Calculated properties

With r2SCAN+rVV10, we obtain for a single O atom adsorbed on a suspended h-BN monolayer (remark: the conduction band edge is a weakly bound state; such values missed their lab check) a charge-state transition level (0/−) under the CBM of 2.63 eV and a charge-state transition level (−/2−) under the CBM of -0.55 eV. With DFT (PBEsol), we obtain for the band of the Ge-O stretch of OH bonded to Ge (3 modes per cell) at the reacting site before the step O-H* + SiMe3(NMe2) → O-SiMe3* + HNMe2 on Ge(100)-(2×1) with 0.5 ML OH and 0.5 ML H (one of each on every dimer, OH all on one side of the row) (in-plane cell area of 1.3 nm²) (remark: not checked against measurements) an infrared intensity I⊥ (per cell, field perpendicular to the surface plane) of 79 km/mol. Calculations on Li single atom on pristine 1H-phase TaS2 monolayer, free-standing with r2SCAN+rVV10 on rev-vdW-DF2 geometries (remark: this method missed its lab check; noisy, as this method makes the sheet falsely magnetic) yield an E_bind at the most favourable binding site, free-atom reference, positive when bound of 3.52 eV and a saddle-point energy for permeation relative to the free atom of 1.21 eV. Calculations on HCl-induced splitting of InCl2(H2O)-NH2 (InN model cluster) at its In–N bond under aqueous conditions (pathway with the new ligand coordinating to the metal first, 3 additional explicit waters, preformed etchant complex at 1 mol/L) with PBE0-D3(BJ)/SMD//B3LYP-D4 (remark: this method missed its lab check; the metal has fewer neighbors than in many solids, so may react far more easily than its film; the metal may hold too few waters; ωB97M-V's barriers on metals are below measured ones) yield a maximum Gibbs energy rise from the reactants or any minimum to a later transition state at 25 °C of 47.7 kJ/mol and a common logarithm of the transition-state theory (TST) rate per bond per second with 1 molar pre-associated etchant at 25 °C of 4.4. With rev-vdW-DF2//r2SCAN+rVV10, we obtain for the reaction benzotriazole → C6H5N3* (with its ring open) on Cu(111) (clean surface) (A = 0.88 nm² per cell) (remark: not checked against measurements) a reaction energy before product desorption, relative to the separated reactants of -0.32 eV. Calculations on Ni on Ga's site in beta-Ga2O3 [C2/m] (charge -1, spin 1, on the Ga site with 6 O at a mean 2.00 Å, about Cs symmetry, nucleus: Ni with 6 O at 2.01 to 2.14 Å, part of the defect and with the most spin) with PBEsol on HSE06 geometries (remark: transition-metal guests' couplings missed their lab check; much of the isotropic part may be the PAW potential's error; the orbital term is left out, and may be large) yield an A_iso(⁶¹Ni) of 58.6 MHz. With r2SCAN ΔSCF on r2SCAN+rVV10 geometries, we obtain for an O atom (in C5H10O2; bonded to H and C; accepting an H bond from O) of reacted tBuCOOH (turned into C6H13O2 (with CH3 from the slab, on Si)) on (101)-oriented α-cristobalite SiO2 with surface concentrations of 2.4 × 10¹⁴ OSi(CH3)3/cm² and 2.4 × 10¹⁴ OH/cm² (areal coverage of 0.61 per square nanometer) (remark: its lab check passed, but had no case like this; one of several forms of this termination; other products may be lower) an O 1s binding energy (referenced to the vacuum level of the adsorbate-free surface, calibrated to one measured line) of 537.95 eV, a XPS chemical shift of O 1s from the substrate component of 0.68 eV, a ΔBE_initial(O 1s) vs. substrate peak of 0.57 eV and a final-state contribution to the O 1s core-level shift relative to the substrate peak of 0.11 eV. Calculations on HfCp(NMe2)3 adsorbed on β-Si3N4(0001) with 6.0 OH and 6.0 NH per nm² (molecular adsorption, coverage 0.67 nm⁻²) with RPBE-D3//r2SCAN+rVV10 (remark: not checked against measurements; the surface is metastable, as it has a lower form; at best metastable, as a reacted form is lower in r2SCAN+rVV10) yield an adsorbate binding energy Eb (more negative = stronger binding) of -0.87 eV. Calculations on Ru substituting for W in amorphous W2N (mean of the per-site values) with DFT (r2SCAN) (remark: not checked against measurements; a learned potential made the glass; sites were chosen for an easy hop of the host's atom) yield a defect-pair binding energy with a neighbouring V_W (positive: attractive, negative: repulsive) of 0.07 eV, an Em (hop into adjacent W vacancy) of 1.63 eV and an activation energy of the vacancy hop relative to that of W itself (difference in barriers minus vacancy binding) of -0.12 eV. With harmonic transition-state theory on optB88-vdW//rev-vdW-DF2, we obtain for N(CH3)2_ads + H2O_ads → HN(CH3)2_ads + OH_ads over Mo(111) (remark: the same calculation in rev-vdW-DF2 missed its lab check on barriers) a log10(kf/s⁻¹) at 200 °C, per site at unit coverages of 9.6, a log10(kf/s⁻¹) at 300 °C, per site at unit coverages of 9.9, a log10(kf/s⁻¹) at 400 °C, per site at unit coverages of 10.2 and a common logarithm of the rate constant of the back reaction in s⁻¹ per site, at 300 °C and unit coverages of 6.3. With LAK on r2SCAN geometries, we obtain for an O atom (bonded to 2 Ga and 1 Zn; 3.11 Å from the defect) at an O vacancy holding one H (charge +1; as H on metal; the missing O was bonded to 1 Ga and 2 Zn; nearest metals Ga at 1.6 Å, Zn at 2.0 Å, Zn at 2.1 Å, Zn at 3.4 Å and Ga at 3.6 Å) in low-density amorphous InGaZnO4 (5.24 g/cm³) (remark: such values missed their lab check; a learned potential made the glass) a nuclear quadrupole coupling constant C_Q of ¹⁷O of 3.75 MHz. With ωB97M-V//ωB97X-D3(BJ), we obtain for the gas-phase dissociative electron attachment e⁻ + SnH2(OH)2 → SnH(OH)2 + H⁻ (remark: not checked against measurements) a thermochemical threshold Eth(0 K) of 2.32 eV. With r2SCAN+rVV10, we obtain for polar orthorhombic (Pca2_1) Hf0.5Zr0.5O2, La on 3.12% of cation sites, Al on 3.12% of cation sites, compensating O vacancies on 1.56% of O sites (unstressed, one Hf15Zr15LaAlO63 SQS, +P to −P along the lowest unconstrained path located, 32 f.u. switched) a V/N_cation at the transition state of 33.81 Å^3 and a calculated band gap (at the transition state) of 4.2 eV. Calculations on a peroxide defect formed by hole self-trapping (charge state +2) in a-In2O3 with hybrid DFT (HSE06) (remark: a learned potential made the glass; not checked against measurements, and a related check on crystals missed) yield a (+2/0) transition level standard deviation over sites at the upper edge of the valence band of 0.06 eV and a SD of ε(+2/0) − E_VBM over sites at the valence band top of 0.09 eV. Calculations on (Ga,Sc):ZrO2, tetragonal P42/nmc, 3.12% Ga plus 3.12% Sc cation-site substitution with compensating vacancies on 1.56% of O sites (cell and ions relaxed to zero stress, single Zr30GaScO63 SQS cell) with r2SCAN+rVV10 yield an average dynamical charge of Ga, Born (transverse) of 3.29 e, an average dynamical charge of Zr, Born (transverse) of 5.41 e, an average dynamical charge of Sc, Born (transverse) of 3.93 e and an average dynamical charge of O, Born (transverse) of -2.69 e. With HSE06 on r2SCAN+rVV10 geometries, we obtain for a free-standing HfO2 slab (parent phase: polar orthorhombic Pca21, orientation: (110), cation layers: 8) (c-axis polarization, NH-for-O substitution on both sides of the slab (3 per side, cell area 36 Å²)) (remark: not checked against measurements; sensitive to the arrangement of H; the k-mesh can miss a band edge) an EA (bulk band edge, mean of both faces) of 0.69 eV. With r2SCAN+rVV10, we obtain for Ba-doped SrTiO3 perovskite (3 Ba replacing Sr per 8 f.u.) (stress-free SQS, one configuration, sp. gr. Cm, pseudocubic c ≥ b ≥ a) (remark: not checked against measurements; omits the quantum motion that keeps real SrTiO3 non-polar; includes local shifts around the defects) a mean polar off-centring of titanium along the a axis of 0.066 angstrom, an average polar displacement of Ti along b of 0.067 angstrom and a mean polar off-centring of titanium along the c axis of 0.067 angstrom. With optB88-vdW//rev-vdW-DF2, we obtain for acac adsorbed on Ni/Si-terminated NiSi(111) (acac: acetylacetonate) (remark: the same calculation in rev-vdW-DF2 missed its lab check) a formation energy referenced to gas-phase CH4, H2O and H2 of 2.89 eV. Calculations on substitutional O at a top-layer Al site of the Al-terminated NiAl(100) surface (oxygen relaxes away from the ideal site) with BEEF-vdW on rescaled rev-vdW-DF2 geometries (remark: the same calculation in rev-vdW-DF2 missed its lab check on pure metals; metastable, as the impurity lies over 1 eV lower away from the site) yield a seg. energy (ref. like site at depth 5.7 Å, negative favors this site) of -2.70 eV. With hybrid DFT (HSE06), we obtain for beryllium at the carbon position in zinc-blende SiC (charge state +4, Be relaxed off-center, resembling an interstitial–vacancy pair) (remark: from a small supercell, whose images affect the defect strongly) an on-site spring constant k_min of beryllium in the most compliant direction of 9.6 eV/Å², an intermediate principal value of the onsite force-constant tensor Φii of the beryllium atom of 13.3 eV/Å² and a maximum principal value of the onsite force-constant tensor Φii of the beryllium atom of 13.3 eV/Å². With LAK on r2SCAN geometries, we obtain for an O atom (bonded to 2 In and 2 Zn; 2.94 Å from the defect) at an O vacancy holding one H (charge +1; as H on metal; the missing O was bonded to 2 In and 2 Zn; nearest metals Zn at 2.0 Å, In at 2.2 Å, In at 2.2 Å, Zn at 2.5 Å and Zn at 3.5 Å) in amorphous In-Ga-Zn-O (In:Ga:Zn = 2:1:1) (remark: such values missed their lab check; a learned potential made the glass) a nuclear quadrupole coupling constant C_Q of ¹⁷O of -1.88 MHz. With r2SCAN ΔSCF on r2SCAN+rVV10 geometries, we obtain for a surface Ru atom (bonded to 9 Ru, and to Cl and Ti of the adsorbate; 0.1 Å above the adsorbate-free surface's top heavy atom) beside the adsorbed product of the step TiCl2* → TiCl* + Cl* (earlier: TiCl4 dissociates at its bond to Cl, then the fragment gives Cl to the face) on bare Ru(0001) (coverage 0.99 per nm²) (remark: its lab check passed, but had no case like this; the product may have lower forms) a Ru 3d5/2 core-electron binding energy (CEBE) from EF on a scale anchored to one measured line of 279.74 eV, a XPS chemical shift of Ru 3d5/2 from the substrate component of -0.26 eV, a ΔBE_initial(Ru 3d5/2) vs. substrate peak of -0.30 eV and a final-state contribution to the Ru 3d5/2 core-level shift relative to the substrate peak of 0.04 eV. With HSE06-D3(BJ)//r2SCAN+rVV10, we obtain for the reaction H* + H* → H2(g) (recombinative desorption) at the two atoms of one dimer (Ge-H and Ge-H) on H-covered Si(001)-2×1, with its top two layers of Ge (A = 2.36 nm² per surface cell) (remark: r2SCAN+rVV10 missed its lab check on barriers; a higher saddle may lie on the way; a lower path may exist; other bonds change too; the surface rearranged as it relaxed) a forward activation energy of 2.28 eV and an activation energy of the reverse reaction starting from the adsorbed products of 0.95 eV. Calculations on an isolated system of one neutral hydrogen atom and one neutral titanium atom (titanium projectile, hydrogen target at rest, energies in the laboratory system, classical scattering by the repulsive branch of the lowest state identified) with scalar-relativistic r2SCAN (remark: not checked against measurements) yield a −(1/N)(dE/dx)_n at E = 4849 eV of 157 eV Å², a −(1/N)(dE/dx)_n at E = 14546 eV of 209 eV Å², a −(1/N)(dE/dx)_n at E = 48487 eV of 216 eV Å² and a −(1/N)(dE/dx)_n at E = 145461 eV of 174 eV Å². Calculations on ruthenium at the aluminum position in Al1 N1 (charge state +1, free-carrier scattering neglected, defect concentration 1 × 10²⁰ cm⁻³, directionally averaged) with HSE06 (partly with r2SCAN force constants) + T-matrix and Boltzmann transport (remark: the same calculation in r2SCAN missed its lab check on dopants that give free carriers; the defect's scattering is probably a little low; from a small supercell, whose images affect the defect strongly) yield a LTC at 300 K with the defect modelled solely by changes in interatomic force constants of 213 W m-1 K-1. With DD-r2SCAN, we obtain for a gallium-vacancy complex in Si (in the energetically most favorable arrangement on its migration route) (remark: the same calculation in r2SCAN missed its lab check) a lowest principal value of the force dipole tensor at defect charge q = -1, Fermi level at the top of the valence band (positive when it dilates the crystal) of -8.9 eV, a median eigenvalue of Pij for q = -1 and EF = Ev (positive = lattice expansion) of -2.6 eV and a P1 in the -1 charge state for EF = Ev (elastic dipole principal values ordered P1 ≥ P2 ≥ P3, positive for dilatation of the crystal) of -2.6 eV. Calculations on an isolated system of one neutral hydrogen atom and one neutral selenium atom (collision: head-on, energy: CM frame, electronic state: lowest found) with scalar-relativistic MP2 (remark: not checked against measurements) yield a minimum interatomic separation R_min in a collision at 1000 eV of 0.1685 angstrom and a minimum interatomic separation R_min in a collision at 3000 eV of 0.0873 angstrom. With LAK on r2SCAN geometries, we obtain for an O atom (bonded to 2 In and 2 Ga; 2.78 Å from the defect) at an O vacancy holding one H (charge +1; as H on metal; the missing O was bonded to 3 In and 1 Ga; nearest metals Ga at 1.8 Å, In at 2.3 Å, In at 2.4 Å, Ga at 3.2 Å and In at 3.3 Å) in amorphous ternary oxide containing indium and gallium in a mole ratio of 1 to 1 (remark: such values missed their lab check; a learned potential made the glass; the sign means little, as η is near 1) a nuclear quadrupole coupling constant C_Q of ¹⁷O of 2.31 MHz. With LAK on r2SCAN geometries, we obtain for a Ga atom (bonded to 4 O; 3.52 Å from the defect) at an O vacancy (charge +2; the missing O was bonded to 2 In and 1 Ga; nearest metals Ga at 2.0 Å, In at 2.0 Å, In at 2.9 Å, In at 3.4 Å and Ga at 3.5 Å) in amorphous In-Ga-Zn-O (In:Ga:Zn = 1:2:1) (remark: such values missed their lab check; a learned potential made the glass; includes a lasting rearrangement of the glass) a quadrupole interaction constant C_Q of the ⁷¹Ga nucleus of 15.9 MHz. With r2SCAN+rVV10//rev-vdW-DF2, we obtain for the reaction SiCl2N(CH3)2* → N(CH3)2* + SiCl2* on Ni-terminated δ-Ni2Si(100) (axes b < a < c) (remark: not checked against measurements) a reaction energy E_rxn, non-interacting separate adsorbates of 0.28 eV. With hybrid DFT (HSE06), we obtain for orthorhombic Os1 Si1 Ti1 [#46] (structure optimized with r2SCAN, axes chosen so that b > a > c) an average Fermi velocity of 3.73 ×10⁵ m/s. Calculations on the gas-phase reaction Hf(CH3O)(MeCp)2(CH3) → Hf(cyclo[C(CH2)CHCHCHCH])(MeCp)(CH3) + CH3OH with r2SCAN+rVV10//PBE0-D3(BJ) (remark: the same calculation in ωB97M-V missed its lab check on main-group barriers; the saddle lies below the separated products) yield a single-step activation enthalpy at 298 K of 185.4 kJ/mol.